Computed values

When Ir5Rh4 (Immm, #71) is calculated with DFT-PBEsol, the θ_D from elastic constants is 468.0 K.

We ran DFT-HSE06 on a (110) slab of CrRh2Te4 (C2/m, #12) (7.5 Å slab) and found that its total magnetic moment per atom is 0.57 μB per atom.

When the (100) surface of Ti2PtSi2 (P4/mbm) (6.2 Å film) is calculated with DFT-HSE06 (remark: doubtful: it includes the strain energy of another functional's geometry), the surface energy is 2.16 J/m^2.

When the (101) surface of Hf5TiRh4 (P4/mmm) (9.6 Å film) is calculated with r2SCAN+SOC, the electronic density of states near the Fermi level (within about 0.2 eV) is 0.875 states/eV per atom.

We ran DFT-r2SCAN on a Ge_Ga center (8-fold site) in Zr5Ga4 (P6_3/mcm, #193) (1/16 substitution) and found that its ΔE_sub is -0.53 eV.

When a Ca_Fe center (site 1 of 2) in Fe3O4 (Amm2, #38) (1/18 substitution) is calculated with DFT-PBEsol (remark: doubtful: it relaxed to a cell whose proportions differ from the given one's by over 8%), the electronic density of states near the Fermi level (within about 0.4 eV) is 0.520 states/eV per atom, the spin polarization near the Fermi level is 3.09 %, the net spin magnetic moment per cell is 4.946 μ_B and the max. atomic spin moment m_s is 3.545 μ_B.

When a neutral Cu_Ir center in MgSc4Ir2Cu (R-3m, #166) (cell size N_atoms = 32) is calculated with HISS, the electronic density of states near the Fermi level (within about 0.4 eV) is 0.493 states/eV per atom.

We ran OFR2 on A15 Nb3Sn and found that its electronic density of states near the Fermi level (within about 0.4 eV) is 1.172 states/eV per atom.

When an isolated sheet of AsS2 is calculated with DFT-HSE06, the valence band maximum below the vacuum level is 6.07 eV.

We ran SCAN+rVV10 on HfP2O6ClF (P3m1, #156) (remark: doubtful) and found that its hole conductivity effective mass (directional harmonic mean) is 2.652 mₑ.

When CdHg4ZnS6 (Cm) is calculated with DFT (LDA) (remark: doubtful: it includes the strain energy of another functional's geometry), the heat of formation is -0.43 eV per atom.

We ran DFT-r2SCAN on CaMg6Y (P4/mmm, #123) and found that its electronic density of states near the Fermi level (within about 0.4 eV) is 0.685 states/eV per atom.